DFT results

Q: What does r2SCAN+D3(BJ) give for lead at the gallium position (next to 1 In and 3 Se) in hexagonal ordered In0.5Ga0.5Se (P-6m2, No. 187) (1/12 substitution)?
A: The substitution energy is 1.29 eV.

Task: estimate the DFT-r2SCAN result for V substituting for Al in B20 PtAl (P213) (1 in 32).
Answer: substitution energy 1.67 eV

Task: estimate the DFT-PBEsol result for germanium at the antimony position (site 5 of 5) in monoclinic Ga7As2Sb5 (Cm, No. 8) (1/15 substitution).
Answer: substitution energy 0.38 eV

Q: What does DFT (LDA) give for bromine at the boron position in AlB2-type MoB2 (1/16 substitution) (remark: doubtful: it includes the strain energy of another functional's geometry)?
A: The substitution energy is 6.15 eV.